crystal & symmetry & functional & result \\
\hline
intermetallic LaNi2Mg & #166 & PBEsol & elastic stiffness constant C13 43.85 GPa; elastic stiffness constant C33 100.2 GPa; elastic stiffness constant C44 27.96 GPa; Drude plasma energy ħω_p averaged over directions 3.927 eV; ab-plane unscreened plasma frequency 4.345 eV; orientationally averaged ρλ figure of merit 14.12 10⁻¹⁶ Ω m² \\
Cs2PbCl2Br2 & #139 & PBEsol & elastic stiffness constant C13 7.25 GPa; elastic stiffness constant C33 30.32 GPa; elastic stiffness constant C44 3.48 GPa; Poisson's ratio (Hill) 0.324; polycrystalline longitudinal sound velocity 2.506 km s⁻¹; polycrystalline transverse sound velocity 1.278 km s⁻¹ \\
magnesium beryllium tin phosphide MgBeSn2P4 & #82 & PBEsol & elastic stiffness constant C13 52.79 GPa; elastic stiffness constant C33 108.8 GPa; elastic stiffness constant C44 46.06 GPa; Poisson's ratio (Hill) 0.281; polycrystalline longitudinal sound velocity 5.583 km s⁻¹; polycrystalline transverse sound velocity 3.083 km s⁻¹ \\
vanadium ruthenium fluoride VRuF6 & #148 & PBEsol & elastic stiffness constant C13 34.42 GPa; elastic stiffness constant C33 94.67 GPa; elastic stiffness constant C44 58.47 GPa; largest atomic spin magnetic moment 1.368 μB; Poisson's ratio (Hill) 0.141; polycrystalline longitudinal sound velocity 4.269 km s⁻¹ \\
indium gallium aluminum oxide InGa2AlO6 & #148 & PBEsol & elastic stiffness constant C13 79.92 GPa; elastic stiffness constant C33 264.6 GPa; elastic stiffness constant C44 66.21 GPa; Poisson's ratio (Hill) 0.278; polycrystalline longitudinal sound velocity 7.106 km s⁻¹; polycrystalline transverse sound velocity 3.941 km s⁻¹ \\
Au2BrI & #101 & rVV10 & elastic stiffness constant C13 17.72 GPa; elastic stiffness constant C33 28.26 GPa; elastic stiffness constant C44 8.53 GPa; Poisson's ratio (Hill) 0.348 \\
Ag2TeI4 & #87 & AM05 & elastic stiffness constant C13 1.92 GPa; elastic stiffness constant C33 14.97 GPa; elastic stiffness constant C44 4.15 GPa; Poisson's ratio (Hill) -0.038; polycrystalline longitudinal sound velocity 1.280 km s⁻¹; polycrystalline transverse sound velocity 0.921 km s⁻¹ \\
LiNbTe2 & P63/mmc & PBEsol & elastic stiffness constant C13 34.93 GPa; elastic stiffness constant C33 76.33 GPa; elastic stiffness constant C44 36.63 GPa; Poisson's ratio (Hill) 0.232; polycrystalline longitudinal sound velocity 3.937 km s⁻¹; polycrystalline transverse sound velocity 2.325 km s⁻¹ \\
ZnSc2O & R3m & PBEsol & elastic stiffness constant C13 58.79 GPa; elastic stiffness constant C33 190.8 GPa; elastic stiffness constant C44 27.41 GPa; Drude plasma energy ħω_p averaged over directions 3.274 eV; ab-plane unscreened plasma frequency 3.737 eV; Drude plasma frequency for light polarized along c 2.056 eV \\
intermetallic NbRu2Pt & #123 & HSE06 & elastic stiffness constant C13 227.0 GPa; elastic stiffness constant C33 458.1 GPa; elastic stiffness constant C44 242.6 GPa; Poisson's ratio (Hill) 0.242; polycrystalline longitudinal sound velocity 6.325 km s⁻¹; polycrystalline transverse sound velocity 3.689 km s⁻¹ \\
B4P2AsSb & #115 & PBEsol & elastic stiffness constant C13 73.71 GPa; elastic stiffness constant C33 283.0 GPa; elastic stiffness constant C44 143.9 GPa; Poisson's ratio (Hill) 0.158; theoretical Vickers hardness (H_v, empirical model) 19.11 GPa; polycrystalline longitudinal sound velocity 8.180 km s⁻¹ \\
intermetallic Zr2TiFe3 & #166 & PBEsol & elastic stiffness constant C13 112.5 GPa; elastic stiffness constant C33 214.1 GPa; elastic stiffness constant C44 39.43 GPa; largest atomic spin magnetic moment 1.343 μB; Poisson's ratio (Hill) 0.340; polycrystalline longitudinal sound velocity 5.597 km s⁻¹ \\
rubidium gold hydride Rb2AuH & #166 & WC & elastic stiffness constant C13 11.64 GPa; elastic stiffness constant C33 27.00 GPa; elastic stiffness constant C44 11.69 GPa; Poisson's ratio (Hill) 0.338; polycrystalline longitudinal sound velocity 2.045 km s⁻¹; polycrystalline transverse sound velocity 1.012 km s⁻¹ \\
mercury cadmium zinc telluride HgCd2Zn3Te6 & #156 & PBEsol & elastic stiffness constant C13 29.39 GPa; elastic stiffness constant C33 82.32 GPa; elastic stiffness constant C44 15.31 GPa; Poisson's ratio (Hill) 0.326; polycrystalline longitudinal sound velocity 3.328 km s⁻¹; polycrystalline transverse sound velocity 1.691 km s⁻¹ \\
intermetallic Ag2ZnIn & #119 & PBEsol & elastic stiffness constant C13 81.20 GPa; elastic stiffness constant C33 120.8 GPa; elastic stiffness constant C44 25.67 GPa; Drude plasma energy ħω_p averaged over directions 7.294 eV; ab-plane unscreened plasma frequency 7.775 eV; Drude plasma frequency for light polarized along c 6.223 eV \\
YCuP & P-6m2 & HISS & elastic stiffness constant C13 52.07 GPa; elastic stiffness constant C33 185.4 GPa; elastic stiffness constant C44 81.57 GPa; Poisson's ratio (Hill) 0.216; polycrystalline longitudinal sound velocity 6.230 km s⁻¹; polycrystalline transverse sound velocity 3.748 km s⁻¹ \\